Computed values

ωB97M-V//ωB97X-D3(BJ) run on AsO₂H⁺ → H⁺ + AsO₂ in the gas phase (remark: not checked against measurements) finished: dissociation energy D_0 = 4.54 eV
r²SCAN+rVV10 run on HfO₂ (polar orthorhombic Pca2₁) doped with Lu on 12.5% of the cation sublattice and charge-balanced by vacancies on 3.12% of O sites, σ = 0, single SQS configuration, Hf₂₈Lu₄O₆₂ finished: ρ = 10.328 g cm⁻³, effective polar phonon frequency = 290 cm^-1
ωB97M-V//ωB97X-D3(BJ) run on the gas-phase dissociation AlH2(OSiH3)⁻ → AlH2⁻ + SiH3O (remark: not checked against measurements) finished: dissociation energy D_0 = 4.97 eV
HSE06 run on Ni_S in free-standing monolayer 2H-MoS₂ (remark: a hybrid suits the metal reservoir poorly; not checked against measurements) finished: formation energy when neutral (from fcc Ni and α-S) = 3.20 eV